Calculated properties

gas-phase reaction ZnCl(SMe) → ZnCl + SMe / PBE0-D3(BJ) / Zn-S distance to the leaving ligand in the reactant: 2.133 Å / total Wiberg-Mayer bond order to the leaving ligand: 0.63 / relaxed force constant of the bond that breaks: 227 N/m / Bader charge on the leaving ligand in the reactant: -0.38 e / electronic dissociation energy to unrelaxed fragments: 323 kJ/mol
the gas-phase reaction Zn(acac)2(SMe2) → Zn(acac)2 + Me2S, acac: acetylacetonato / PBE0-D3(BJ) / Zn-S distance to the leaving ligand in the reactant: 2.531 Å / total Wiberg-Mayer bond order to the leaving ligand: 0.17 / relaxed force constant of the bond that breaks: 30 N/m / Bader charge on the leaving ligand in the reactant: 0.12 e / electronic dissociation energy to unrelaxed fragments: 82 kJ/mol